Simulation summary

LAK on r²SCAN geometries run on amorphous In-Zn oxide (In:Zn = 1:5), O atom (bonded to 1 In and 3 Zn; 2.52 Å from the defect) at an O vacancy holding two H (charge 0; as two H on metals; the missing O was bonded to 3 In; nearest metals In at 2.0 Å, In at 2.3 Å, In at 2.8 Å, Zn at 3.5 Å and Zn at 3.6 Å) (remark: such values missed their lab check; a learned potential made the glass) finished: ¹⁷O QCC (C_Q) = -2.15 MHz
LAK on r²SCAN geometries run on amorphous InGaZnO_x (In/Ga/Zn molar ratio 3/1/1), O atom (bonded to 1 In, 1 Ga and 2 Zn; 3.08 Å from the defect) at interstitial H (charge -1; as a hydroxyl; nearest metals Zn at 2.3 Å, Zn at 2.5 Å, In at 2.5 Å, In at 2.8 Å and Ga at 3.0 Å) (remark: such values missed their lab check; a learned potential made the glass; metals trap two of the electrons, and in HSE06 such forms are almost never as stable as charge +1; includes a lasting rearrangement of the glass) finished: ¹⁷O QCC (C_Q) = -1.58 MHz
r²SCAN run on amorphous In-Ga-Zn oxide (In:Ga:Zn = 2:2:1), O atom (of a hydroxyl; neighbours Zn at 2.00 Å (which has 4 O), In at 2.18 Å (6 O); H at 0.976 Å; 0.98 Å from the defect) at interstitial H (charge +1; as a hydroxyl; nearest metals Zn at 2.4 Å, Zn at 2.4 Å, In at 2.7 Å, In at 3.4 Å and Ga at 3.5 Å) (remark: such values missed their lab check; a learned potential made the glass) finished: ¹⁷O QCC (C_Q) = 6.64 MHz, EFG asymmetry parameter η = 0.75
HSE06 on r²SCAN geometries run on amorphous InGaZnO4, O atom (bonded to 2 In, 1 Ga and 1 Zn; 3.10 Å from the defect) at an O vacancy holding one H (charge +1; as H on metal; the missing O was bonded to 2 In and 1 Ga; nearest metals Ga at 1.9 Å, In at 2.1 Å, In at 2.7 Å, In at 3.5 Å and In at 3.6 Å) (remark: such values missed their lab check; a learned potential made the glass) finished: ¹⁷O QCC (C_Q) = 2.26 MHz
r²SCAN run on amorphous In-Ga-Zn oxide (In:Ga:Zn = 4:2:3), O atom (neighbours Ga at 1.93 Å (which has 5 O), Zn at 2.01 Å (4 O), In at 2.17 Å (6 O), In at 2.28 Å (5 O); 2.52 Å from the defect) at an O vacancy holding two H (charge 0; as two H on metals; the missing O was bonded to 3 In and 1 Zn; nearest metals Zn at 2.1 Å, In at 2.2 Å, In at 2.3 Å, In at 2.5 Å and Zn at 3.1 Å) (remark: such values missed their lab check; a learned potential made the glass; the sign means little, as η is near 1) finished: ¹⁷O QCC (C_Q) = 2.11 MHz, EFG asymmetry parameter η = 0.94
HSE06 on r²SCAN geometries run on amorphous InGaZnO_x (In/Ga/Zn molar ratio 2/1/1), O atom (bonded to 2 In and 1 Ga; 2.97 Å from the defect) at interstitial H (charge -1; as H on metal; nearest metals Ga at 1.6 Å, In at 2.1 Å, Ga at 2.9 Å, Ga at 3.3 Å and Ga at 3.7 Å) (remark: such values missed their lab check; a learned potential made the glass; usually not the lowest form at this charge; includes a lasting rearrangement of the glass) finished: ¹⁷O QCC (C_Q) = 4.97 MHz
r²SCAN run on amorphous indium-zinc oxide (2:1 In:Zn), O atom (bonded to 4 In; 3.67 Å from the defect) at interstitial H (charge +1; as a hydroxyl; nearest metals Zn at 2.7 Å, In at 2.7 Å, In at 2.9 Å, Zn at 3.0 Å and In at 3.2 Å) (remark: such values missed their lab check; a learned potential made the glass) finished: ¹⁷O QCC (C_Q) = -1.44 MHz, EFG asymmetry parameter η = 0.32
HSE06 on r²SCAN geometries run on amorphous InGaZnO_x (In/Ga/Zn molar ratio 2/1/3), O atom (bonded to 3 Zn; 3.22 Å from the defect) at an O vacancy (charge 0; the missing O was bonded to 1 In, 1 Ga and 2 Zn; nearest metals Zn at 1.7 Å, In at 1.7 Å, Ga at 2.0 Å, Zn at 2.4 Å and Zn at 3.5 Å) (remark: such values missed their lab check; a learned potential made the glass; it may ionize in a larger cell; includes a lasting rearrangement of the glass) finished: ¹⁷O QCC (C_Q) = 3.14 MHz
HSE06 on r²SCAN geometries run on amorphous indium-zinc oxide (1:1 In:Zn), O atom (bonded to 4 Zn; 3.92 Å from the defect) at an O vacancy holding one H (charge +1; as H on metal; the missing O was bonded to 1 In and 3 Zn; nearest metals Zn at 1.7 Å, In at 2.2 Å, Zn at 2.4 Å, Zn at 2.5 Å and In at 3.3 Å) (remark: such values missed their lab check; a learned potential made the glass) finished: ¹⁷O QCC (C_Q) = 2.15 MHz
LAK on r²SCAN geometries run on amorphous InGaZnO_x (In/Ga/Zn molar ratio 10/1/1), O atom (bonded to 4 In; 1.57 Å from the defect) at interstitial H (charge -1; as a hydroxyl; nearest metals In at 2.6 Å, In at 2.7 Å, In at 2.7 Å, In at 2.8 Å and In at 2.9 Å) (remark: such values missed their lab check; a learned potential made the glass; it may ionize in a larger cell; metals trap two of the electrons, and in HSE06 such forms are almost never as stable as charge +1) finished: ¹⁷O QCC (C_Q) = -2.58 MHz
LAK on r²SCAN geometries run on amorphous InGaZnO_x (In/Ga/Zn molar ratio 1/3/2), O atom (bonded to 3 Ga; 2.91 Å from the defect) at an O vacancy (charge +2; the missing O was bonded to 3 Ga; nearest metals Ga at 2.3 Å, Ga at 2.6 Å, Ga at 2.8 Å, Ga at 2.8 Å and Zn at 2.9 Å) (remark: such values missed their lab check; a learned potential made the glass) finished: ¹⁷O QCC (C_Q) = 6.54 MHz
HSE06 on r²SCAN geometries run on amorphous InGaZnO_x (In/Ga/Zn molar ratio 1/1/2), O atom (bonded to 1 In, 1 Ga and 2 Zn at 1.89 to 2.12 Å), defect-free, quenched sample 6 (remark: such values missed their lab check; a learned potential made the glass; the sign means little, as η is near 1) finished: ¹⁷O QCC (C_Q) = -2.81 MHz
r²SCAN with semicore states run on amorphous InGaZnO_x (In/Ga/Zn molar ratio 3/1/2), O atom (bonded to 1 In and 2 Zn at 1.92 to 2.12 Å), defect-free, quenched sample 3 (remark: such values missed their lab check; a learned potential made the glass) finished: ¹⁷O QCC (C_Q) = 2.61 MHz
r²SCAN run on amorphous InGaZnO_x (In/Ga/Zn molar ratio 5/1/6), O atom (bonded to 1 In and 3 Zn; 3.57 Å from the defect) at an O vacancy holding two H (charge +2; as one H on metal and a hydroxyl; the missing O was bonded to 2 In and 1 Ga; nearest metals Ga at 1.7 Å, In at 2.1 Å, Zn at 3.2 Å, In at 3.3 Å and Zn at 3.4 Å) (remark: such values missed their lab check; a learned potential made the glass) finished: ¹⁷O QCC (C_Q) = 1.85 MHz, EFG asymmetry parameter η = 0.75
HSE06 on r²SCAN geometries run on amorphous indium-gallium oxide (3:1 In:Ga), O atom (bonded to 2 In and 2 Ga at 1.87 to 2.64 Å), defect-free, quenched sample 2 (remark: such values missed their lab check; a learned potential made the glass) finished: ¹⁷O QCC (C_Q) = 4.04 MHz
r²SCAN run on amorphous gallium-zinc oxide (1:1 Ga:Zn), O atom (bonded to 2 Ga and 1 Zn at 1.87 to 1.89 Å), defect-free, quenched sample 2 (remark: such values missed their lab check; a learned potential made the glass) finished: ¹⁷O QCC (C_Q) = 4.93 MHz, EFG asymmetry parameter η = 0.10